DFT results

## trigonal Ir2 Ni1 O6 in #150
r²SCAN+U results
remark: metallic, and in good metals electrons carry most of the heat
bulk over shear modulus: 2.08
longitudinal sound speed: 6.31 km/s
transverse sound speed: 3.41 km/s
mean sound speed: 3.81 km/s
Debye temperature: 525 K
minimum lattice thermal conductivity: 1.6 W/(m K)

## monoclinic Mn1 N6 Zr5 in #12
r²SCAN results
formation energy: -1.72 eV/atom